Rh5Ge3 in R-3m
functional: r2SCAN meta-GGA
total magnetic moment per atom: 0.00 μ_B/atom

SnP2O7 in #176
functional: r2SCAN+rVV10
total magnetic moment per atom: 0.00 μ_B/atom

Ba3Sr9Bi4I4Br8 in #5
functional: HSE06 hybrid DFT
total magnetic moment per atom: 0.00 μ_B/atom

LaScCCl2 in #11
functional: r2SCAN meta-GGA
total magnetic moment per atom: 0.00 μ_B/atom

AlIrI2Br4 in #2
functional: r2SCAN+rVV10
total magnetic moment per atom: 0.00 μ_B/atom

Mg2Nb2CSe2Cl2 in P-3m1
functional: optB86b-vdW
total magnetic moment per atom: 0.00 μ_B/atom

copper nickel oxide CuNiO2 in #141
functional: r2SCAN meta-GGA
total magnetic moment per atom: 0.00 μ_B/atom

sodium strontium vanadium oxide Na2SrV4O12 in #125
functional: r2SCAN meta-GGA
total magnetic moment per atom: 0.00 μ_B/atom

CsMg6Ti11Cd3ZnB30 in Cm
functional: r2SCAN meta-GGA
total magnetic moment per atom: 0.00 μ_B/atom

indium gallium fluoride InGaF4 in #63
functional: r2SCAN meta-GGA
total magnetic moment per atom: 0.00 μ_B/atom

Ba4As2Te in I-42d
functional: r2SCANh
total magnetic moment per atom: 0.00 μ_B/atom

Nd2MgGeO6 in #14
functional: HSE06 hybrid DFT
remark: 4f moments left out
total magnetic moment per atom: 0.00 μ_B/atom